Calculated properties

1. hydroxylated ZrO2(-111) in the monoclinic phase, with 4.5 bridging OH/nm², reaction [C2H3O2]* + MoO2Cl2 → Cl* + [C2H3O2]MoO2Cl* at a full inhibitor layer of acetic acid (bound by AcOH + OH* → C2H3O2* + H2O; 4.5 per nm²), less one molecule per cell,, 1.33 nm² cell: rev-vdW-DF2//r2SCAN+rVV10 (remark: not checked against measurements; from a constrained structure, not a true saddle; the constraint may raise the top) TS energy relative to separated reactants -0.03 eV, surface reaction barrier starting from the adsorbed state 1.63 eV
2. CO adsorbed on diamond(100)-(2×1) with one H on each dimer atom, coverage 0.99 per nm², intact: r2SCAN+rVV10 net atoms-in-molecules (Bader) charge on the adsorbate -0.01 e, ΔE_vac on adsorption 0.01 eV
3. gas-phase reaction Cr(C2Me2)(CO)5 → Cr(C2Me2)(CO)4 + CO, C2Me2: 2-butyne: PBE0-D3(BJ) d(Cr-C) to the leaving ligand in the reactant 1.886 angstrom, total Mayer-Wiberg bond order to the leaving ligand 0.79, compliance-based force constant of the bond that breaks 232 N/m, q_Bader(LG), reactant (LG = leaving group) -0.23 e, electronic dissociation energy to unrelaxed fragments 185 kJ mol⁻¹
4. amorphous Ta2O5 with 4.7×10¹⁴ OH/cm², reaction [C2H5O]* + HfCl4 → Cl* + [C2H5O]HfCl3 at a full inhibitor layer of ethanol (bound by EtOH + OH* → C2H5O* + H2O; 4.7 per nm²), 1.27 nm² cell: optB88-vdW//r2SCAN+rVV10 (remark: not checked against measurements; one patch of a glass that a learned potential made; the slab has a lower form) reaction energy to the fully separated products, referenced to the separated reactants 0.08 eV
5. Ir_3 cluster on monolayer MoTe2: r2SCAN+rVV10 (remark: this method missed its lab check; reactions weren't searched for, so a lower one may exist) ΔE (surface-bond-breaking vs lowest-energy intact configuration) -3.82 eV
6. CH4-adsorbed hydroxylated m-HfO2 (-111) surface, 2.3 bridging and 2.3 terminal OH groups/nm², coverage 0.76 per nm², intact: rev-vdW-DF2//r2SCAN+rVV10 (remark: not checked against measurements) Ead (negative values indicate attraction to the surface) -0.21 eV
7. hydrogenated amorphous silicon carbonitride (SiCN:H) with 39% H (modelled as Si36N22C28H54), reaction Si-N + H2 → Si-H + H-N of one molecule with one Si-N bond, at one 1.73 Å bond picked as typical, with the attacked Si bonded to 2 N and 2 C, and the leaving N to 1 H and 2 Si at angles of 121° and 123° to the bond: r2SCAN+rVV10 (remark: this method missed its lab check on reaction energies; the glass is a bond-switching model) overall reaction energy from the free gas molecule and guest-free glass to the product (negative if downhill) 1.17 eV
8. Si diffusion along the Σ9 (221)[1-10] symmetric tilt grain boundary in fcc Al: r2SCAN meta-GGA (remark: this method missed its lab check) Arrhenius activation energy for diffusion along [1-10], including any point-defect formation term 0.78 eV, Arrhenius activation energy for diffusion along [11-4], including any point-defect formation term 1.06 eV, minimum activation energy over directions, referenced to bulk diffusion -0.56 eV, effective boundary activation energy with segregation, Qgb + E_seg, minus the bulk activation energy (lowest-Q direction) -0.82 eV